Computed values

Within PET-OMat-S (machine-learned potential), BaEuNi4P4 (C2/m, no. 12) is found to have a shear modulus (Hill average) of 29.35 GPa and a Young's modulus (Hill average) of 77.49 GPa. Within hybrid DFT (HSE06), YLu2AlN4 (R3m, no. 160) is found to have a calculated smallest direct gap of 2.257 eV.